| formula | symmetry | case | functional | result |
|---|---|---|---|---|
| Nb3HfC2P2 | P3m1, #156 | on the lattice of TiNb3C2P2 | HSE12s+SOC | density of states within about 0.2 eV of the Fermi level 0.207 states/eV per atom |
| HfZrSi4C6 | Cm | +1% biaxial strain in the (001) plane | GW (G0W0 from r2SCAN) | theoretical band gap 1.0 eV |